DFT results

With PET-OMat-S (machine-learned potential), we obtain for a neutral carbon vacancy defect in Y2CS in No. 166 (relative to the pure elements, supercell of 28 atoms) a defect formation energy of 0.77 eV.

With PET-OMat-S (machine-learned potential), we obtain for a neutral silicon vacancy defect (site 2 of 4) in Si7C3 in No. 119 (supercell of 50 atoms, under carbon-rich conditions) a defect formation energy of -2.80 eV.

With PBEsol, we obtain for neutral tungsten on the niobium site (site 4 of 6) in Nb14WRh in No. 65 (relative to the pure elements, supercell of 32 atoms) a defect formation energy of 0.20 eV.

Calculations on the neutral potassium self-interstitial in KBaTa2O6 in No. 225 (relative to the pure elements, supercell of 30 atoms) with SG4 (remark: doubtful: it includes the strain energy of another functional's geometry) yield a defect formation energy of 5.84 eV.

With PBEsol, we obtain for a neutral zirconium vacancy defect (site 2 of 2) in Zr4SnC2Sb in No. 187 (relative to the pure elements, supercell of 32 atoms) (remark: doubtful) a defect formation energy of 4.84 eV.

Calculations on a neutral platinum vacancy defect (9-fold site) in CaPt3P in No. 12 (relative to the pure elements, supercell of 30 atoms) with MS-PBEl (remark: doubtful: it includes the strain energy of another functional's geometry) yield a defect formation energy of 0.72 eV.

Calculations on a neutral Si vacancy in ZrTi2SiO8 in Cmmm (48-atom cell, from the pure elements) with r2SCAN yield a defect formation energy of 14.08 eV.

With PBEsol, we obtain for neutral antimony on the indium site (site 3 of 5) in In5GaP4Sb2 in No. 156 (relative to the pure elements, supercell of 36 atoms) a defect formation energy of 1.39 eV.